{"formula": "clean Ru(0001)", "case": "reaction Ru(tmm)(CO)3 → Ru(tmm)(CO)2* + CO* (Ru(tmm)(CO)3 = tricarbonyl(trimethylenemethane)ruthenium) at a full inhibitor layer of N,N-dimethylaniline (bound by PhNMe2 → C8H10N* + ½ H2; 1.9 per nm²), less one molecule per cell,, cell footprint 1.57 nm², gas pressure set to 10 Pa", "xc": "transition-state theory on optB88-vdW//r²SCAN+rVV10", "remark": "not checked against measurements; with estimated vibrations", "log10 of the rate constant of the reverse reaction in s⁻¹ at 250 °C": 11.0, "base-10 logarithm of the reactive sticking coefficient, 250 °C": 0.0}
{"formula": "zinc-blende GeSi", "sg": "No. 216", "case": "Li_i, ordered approximant, net defect charge +1 e, 1×10²⁶ defects/m³, e-ph scattering omitted", "xc": "PBEsol (partly with r²SCAN force constants) + T-matrix and Boltzmann transport", "remark": "the same calculation in r2SCAN missed its lab check on dopants that give free carriers; the real, disordered material conducts heat much less well", "reduction in lattice thermal conductivity at 300 K [%]": 16, "thermal resistivity increment ΔW (300 K) [m K/kW]": 1.7}
{"formula": "wurtzite ZnO", "case": "F_O–Vac_Zn complex, charge 0, spin 1/2, about C1 symmetry, nucleus: F with 3 Zn at 2.04 to 2.06 Å, part of the defect, 3.65 Å from the atom with the most spin", "xc": "HSE06 hybrid DFT", "remark": "in a test radical the isotropic part was over 25% off the all-electron value", "¹⁹F isotropic hyperfine interaction A_iso [MHz]": -1.15, "anisotropic ¹⁹F hyperfine constant b (A∥ = a + 2b) [MHz]": 2.05}
{"formula": "SiMe3Cl adsorbed on hydroxylated monoclinic ZrO2(-111), with 4.5 bridging OH per nm²", "case": "not dissociated, surface concentration 0.75E14 cm-2", "xc": "r²SCAN+rVV10", "remark": "not checked against measurements; at best metastable, as a reacted form is lower in r2SCAN+rVV10", "energy of adsorption, negative when adsorption is favorable [eV]": -0.68}
{"formula": "a-In–Ga–Zn–O with cation ratio In:Ga:Zn = 4:2:3", "case": "O atom (bonded to 4 In; 3.23 Å from the defect) at an O vacancy (charge +2; the missing O was bonded to 2 In, 1 Ga and 1 Zn; nearest metals Zn at 1.8 Å, Ga at 2.5 Å, In at 2.6 Å, In at 2.7 Å and Zn at 3.5 Å)", "xc": "r2SCAN meta-GGA", "remark": "such values missed their lab check; a learned potential made the glass; the structure isn't a minimum in HSE06", "¹⁷O quadrupolar coupling constant C_Q [MHz]": 1.30, "electric-field-gradient (EFG) asymmetry η": 0.77}
{"formula": "a-In–Ga–Zn–O with cation ratio In:Ga:Zn = 1:3:2", "case": "In atom (with a share of the trapped electrons; neighbours O at 2.07, 2.20, 2.28 and 2.44 Å; nearest metal Ga at 2.57 Å; 2.84 Å from the defect) at interstitial H (charge -1; as a hydroxyl; nearest metals Ga at 2.4 Å, Ga at 2.5 Å, Zn at 2.6 Å, Zn at 2.7 Å and In at 2.8 Å)", "xc": "r2SCAN meta-GGA", "remark": "such values missed their lab check, which had only other elements; a learned potential made the glass; metals trap two of the electrons, and in HSE06 such forms are almost never as stable as charge +1", "¹¹⁵In C_Q [MHz]": -508, "electric-field-gradient (EFG) asymmetry η": 0.12}
{"formula": "α-quartz SiO2", "case": "P_Si–H_i complex, most stable configuration of each charge state", "xc": "r2SCAN meta-GGA", "remark": "not checked against measurements", "lowest eigenvalue of the elastic dipole tensor in charge state 0 (positive for lattice expansion) [eV]": -5.9, "intermediate eigenvalue of the elastic dipole tensor in charge state 0 (positive for lattice expansion) [eV]": 4.3, "maximum eigenvalue of the elastic dipole tensor Pij for q = 0 (positive = expansive) [eV]": 4.7}
{"formula": "gas-phase dissociative electron attachment e⁻ + SiMe2(SiH3) → SiMe(SiH3)⁻ + CH3", "xc": "CCSD(T)//ωB97X-D3(BJ)", "remark": "not checked against measurements", "thermochemical onset at 0 K [eV]": 1.51}
{"formula": "third transition state in the aqueous cleavage of the V-O bond of VO(OH)2-OVO(OH)2 (a cluster model of V2O5) by HF with H3O⁺", "case": "3 further explicit waters, etchant at 1 mol/L, its parts already together, a path on which the metal first binds the new group; at this point: V-O breaks", "xc": "ωB97M-V/SMD//B3LYP-D4", "IAO charge on the central V atom [e]": 1.48, "leaving O atom charge (IAO) [e]": -0.70}
{"formula": "aqueous Si-C bond breaking with water as the reactant (Si(OH)2F-CH2SiH3 cluster for SiC or SiCO)", "case": "microsolvated by 3 additional waters, in pure water, associative channel", "xc": "DLPNO-CCSD(T)/CBS//B3LYP-D4 plus ωB97M-V/SMD solvation", "remark": "this method missed its lab check", "Gibbs free energy of the reactant complex relative to the separated reactants at 25 °C [kJ/mol]": 12.7, "ΔGIM relative to the sum of the isolated reactants (adduct intermediate, T = 25 °C) [kJ/mol]": 92.2, "free energy of the second transition state (Si–C bond breaking, 3 hydrogen transfers) with respect to the isolated reactants at 25 °C [kJ/mol]": 184.9, "free energy of the product complex with respect to the isolated reactants at 25 °C [kJ/mol]": -65.4}
{"formula": "[Ge(HO2)(OH)5]²⁻(aq)", "case": "octahedral, singlet, ligand bound by 1 O, protonated at O; ligand, in any protonation state: peroxide", "xc": "B3LYP-D4/C-PCM with no outer waters", "Ge–O(ligand) distance [Å]": 1.984, "shortest Ge–O(hydroxide) distance [Å]": 1.893, "largest Ge–O(hydroxido) bond distance [Å]": 1.945}
{"formula": "gaseous ZrCl2(OEt)⁻", "case": "singlet, anion of: dichloro(ethoxo)zirconium", "xc": "ωB97X-D3(BJ)", "zero-point energy EZP [eV]": 1.950}
{"formula": "wurtzite GaN", "sg": "No. 186", "case": "As_N, charge +1, spin 1/2, about C1 symmetry, nucleus: Ga with 3 N at 1.90 to 1.91 Å and 1 As at 2.36 Å, 2.36 Å from the atom with the most spin", "xc": "HSE06 hybrid DFT", "remark": "the isotropic part lacks core polarization", "⁶⁹Ga principal hyperfine coupling constant (smallest in magnitude) [MHz]": -38.0, "⁶⁹Ga principal hyperfine coupling constant (second largest in magnitude) [MHz]": -143, "largest-magnitude principal value of the ⁶⁹Ga hyperfine tensor [MHz]": -144}
{"formula": "hydroxylated α-Al2O3(0001) surface with 15.3 bridging OH groups per nm²", "case": "C atom (in C12H27HfO3; bonded to O and 3 C; one of 3 alike) of the adsorbed product of the step O-H* + Hf(OtBu)4 → O-Hf(OtBu)3* + tBuOH, adsorption density 0.73 nm⁻²", "xc": "PBEsol ΔSCF on r²SCAN+rVV10 geometries", "remark": "its lab check passed, but had no case like this; the product may have lower forms", "C 1s core-electron binding energy (CEBE) from the adsorbate-free substrate's vacuum level on a scale anchored to one measured line [eV]": 290.60}
{"formula": "interstitial carbon impurity at an asymmetric coincidence boundary (Σ33, 33.6°) with (-2 -13 5)/(-3 -3 2) planes in bcc molybdenum", "case": "rank 64 among 76 sites, lowest MLIP energy first, solute density 0.72 nm⁻²", "xc": "LAK + Landauer transport", "remark": "the same calculation in r2SCAN missed its lab check on pure metals' clean boundaries", "RA_doped − RA_clean [fΩ m²]": 0.086, "RA [fΩ m²]": 0.973, "⟨R⟩ for electrons impinging from the (-2 -13 5) grain [%]": 53.5, "⟨R⟩ for electrons impinging from the (-3 -3 2) grain [%]": 53.0, "specific Landauer conductance (per unit area) [×10¹⁵ S/m²]": 0.5478}
{"formula": "the gas-phase dissociative ionization e⁻ + TaCl2(NMe2) → TaCl2 + NMe2⁺ + 2 e⁻", "xc": "B2GP-PLYP-D3(BJ)//ωB97X-D3(BJ)", "remark": "not checked against measurements; a ground state's spin is unsure; the ion is taken intact, though it has a lower isomer", "thermochemical onset at 0 K [eV]": 12.98}
{"formula": "Ir(CH2CHCH2)(CO)2(a) → Ir(CO)2(a) + CH2CHCH2(a) on the iridium (211) surface", "xc": "rev-vdW-DF2", "length of the breaking Ir-C bond in the transition state [Å]": 2.33, "ν_imag of the transition state (magnitude, slab frozen) [cm⁻¹]": 161, "net adsorbate charge at the transition state from Bader analysis [e]": -0.21, "ΔZPE‡ (forward) [eV]": -0.02}
{"formula": "gas-phase reaction Zn(NEtMe)2 + NH3 → Zn(NH2)(NEtMe) + HNEtMe", "xc": "transition-state theory on CCSD(T)//PBE0-D3(BJ)", "remark": "not checked against measurements; the saddle lies below the separated products; the barrier from the reactants' complex may be much higher", "log10 of the effective first-order rate constant in s⁻¹ for 100 Pa of coreactant at 200 °C": 1.9, "log10 of the effective first-order rate constant in s⁻¹ for 100 Pa of coreactant at 300 °C": 2.0, "log10 of the effective first-order rate constant in s⁻¹ for 100 Pa of coreactant at 400 °C": 2.0}
{"formula": "gaseous GaMe(NHtBu)", "case": "name: (tert-butylamido)(methyl)gallium", "xc": "binary-encounter-Bethe (BEB) theory on Hartree-Fock orbitals with an ωB97M-V threshold", "remark": "not checked against measurements", "total electron ionization cross section at 50 eV [Å²]": 17.8, "total electron ionization cross section at 70 eV [Å²]": 18.9, "total electron ionization cross section at 100 eV [Å²]": 18.4, "total electron ionization cross section at 200 eV [Å²]": 14.7, "total electron ionization cross section at 500 eV [Å²]": 8.83, "total electron ionization cross section at 1000 eV [Å²]": 5.44}
{"formula": "P on S's site in free-standing monolayer GaS", "xc": "rev-vdW-DF2", "most stable charge state for EF at midgap [e]": -1}
{"formula": "mono-H-terminated Si(100)-(2×1) (one H bonded to each dimer atom)", "case": "etch step (*Si)2(*SiH)SiH + H2O(g) + H2O(g) → (*Si)2(*SiH)Si(OH) + H2(g) + H2O(g) (H2O replacing H, with a second H2O as the proton's relay), 1.18 nm² surface cell", "xc": "r²SCAN+rVV10", "ΔZPE of activation from the adsorbed state [eV]": -0.08, "ZPE correction to ETS (referenced to separated reactants) [eV]": 0.06, "ZPE correction to ΔE_coads of both molecules before reaction [eV]": 0.14, "ZPVE correction to ΔE_rxn (separated products relative to separated reactants) [eV]": -0.14}
{"formula": "neutral loss of NH2 on electron ionization of gaseous GeCl(NH2)2 (products: GeCl(NH2)⁺ + NH2 + 2 e⁻)", "xc": "r²SCAN-D4//ωB97X-D3(BJ)", "remark": "not checked against measurements", "thermochemical onset at 0 K [eV]": 10.84}
{"formula": "gaseous ScH(OMe)2", "case": "name: hydridodimethoxoscandium", "xc": "PBE0-D3(BJ)//ωB97X-D3(BJ)", "remark": "not checked against measurements", "first vertical ionization energy [eV]": 9.06, "adiabatic ionization potential [eV]": 8.45, "vertical first electron affinity [eV]": 0.26, "EA_adiab [eV]": 0.47, "anion VDE [eV]": 0.63}
{"formula": "the reaction TiBr4* + AlH3* → AlH3Br* + TiBr3* on Al-terminated γ-TiAl(110)", "xc": "optB88-vdW//rev-vdW-DF2", "remark": "the same calculation in rev-vdW-DF2 missed its lab check; a lower path, on which other bonds change too, may exist", "activation energy Ea (reference: reactants adsorbed separately) [eV]": 0.93}
{"formula": "single H atom inserted into amorphous MoN", "case": "in one cell, at the most stable site, with nearby atoms N 1.03, Mo 2.48, N 2.61 Å away, without zero-point energy", "xc": "r2SCAN meta-GGA", "remark": "not checked against measurements; a learned potential made the glass", "incorporation energy per atom at the most stable site (H2 gas reference) [eV]": -0.34}
{"formula": "fragmentation of adsorbed Al(CH3)2Cl2 into Al(CH3)Cl2 and CH3 adspecies on Al-terminated Al3Ta(110)", "xc": "RPBE//rev-vdW-DF2", "remark": "this method puts whole depositions too far uphill", "energy change of the surface reaction, each species adsorbed on its own [eV]": -0.29}
{"formula": "Ne + Nb system (two neutral atoms in free space)", "case": "lowest-energy state found, μ > 0 for Nb(δ+) polarity", "xc": "scalar-relativistic r²SCAN", "μ at 1.8 Å separation [D]": -1.76, "μ at 2 Å separation [D]": -1.40, "μ at 2.2 Å separation [D]": -1.16, "μ at 2.4 Å separation [D]": -0.96, "μ at 2.6 Å separation [D]": -0.77}
{"formula": "diamond-cubic Ge", "sg": "No. 227", "case": "Zn_i", "xc": "r²SCAN with HSE06 band edges", "remark": "an unsure finite-size correction; a charge may not be stable; a lower state may be missing; spin-orbit coupling matters here, and is left out; this method missed its lab check", "(2+/+) defect level above the top of the valence band [eV]": 0.01, "(2+/+) defect level below the bottom of the conduction band [eV]": 0.75}
{"formula": "the gas-phase protolysis SiCl4 + H2O2 → SiCl3OOH + HCl", "xc": "PW6B95-D3(BJ)//ωB97X-D3(BJ)", "remark": "the same calculation in ωB97M-V missed its lab check on activation energies", "singlet TS enthalpy relative to isolated reactants (T = 298 K) [kJ/mol]": 98.0}
{"formula": "an extra Si atom in amorphous Ta50Si20N30", "case": "relaxed from the largest voids, mean over sites", "xc": "r2SCAN meta-GGA", "remark": "not checked against measurements; a learned potential made the glass; the glass settled further at some sites", "incorporation energy with respect to bulk Si [eV]": 0.68}
{"formula": "gaseous WOF4(AsH3)", "case": "name: (arsine)tetrafluorooxotungsten", "xc": "ωB97M-V without VV10//ωB97X-D3(BJ)", "total dipole moment [D]": 3.71}
{"formula": "a-In–Ga–Zn–O with cation ratio In:Ga:Zn = 10:1:1", "case": "O atom (bonded to 3 In; 3.62 Å from the defect) at interstitial H (charge +1; as a hydroxyl; nearest metals In at 2.5 Å, In at 2.7 Å, Ga at 2.7 Å, In at 2.8 Å and In at 2.9 Å)", "xc": "LAK on r²SCAN geometries", "remark": "such values missed their lab check; a learned potential made the glass; includes a lasting rearrangement of the glass", "¹⁷O quadrupolar coupling constant C_Q [MHz]": 3.26}